Calculated properties

When a sheet of 3R-MoSSe (space group R3m) (4 layers) is calculated with PBE+D3(BJ) (remark: doubtful), the electron affinity is 3.60 eV. When a 2D slab of BiSbSeTe2 (space group P2/m, #10) (N = 2 layers) is calculated with MS2, the electron affinity is 4.49 eV.